Calculated properties

LAK gives orthorhombic Ag₃CuIn₈ in C222, no. 21 (uniaxially strained by -2.4% along [100]) an electronic DOS in a window of about ±0.4 eV centered on the Fermi energy of 0.323 states/eV per atom.